compound  space group  case  method  phonon-limited TCR at 300 K (r2SCAN, including any SOC correction) [% per K]
Sc₂GeTe  #166  -  Ziman's formula (on r²SCAN's electron-phonon coupling, with PBEsol's spin-orbit correction)  0.377
PtGe₂ (platinum digermanide)  #225  spin-orbit: if heavy  Ziman's formula (on r²SCAN's electron-phonon coupling, with PBEsol's spin-orbit correction)  0.348
Ti₅Re₄Al  #83  spin-orbit: if heavy  Ziman's formula (on r²SCAN's electron-phonon coupling, with PBEsol's spin-orbit correction)  0.387
Nb₃Au₂  #139  -  Ziman's formula (on r²SCAN's electron-phonon coupling, with PBEsol's spin-orbit correction)  0.362
AcIr2Al5  Immm  -  Ziman's formula (on r²SCAN's electron-phonon coupling, with PBEsol's spin-orbit correction)  0.363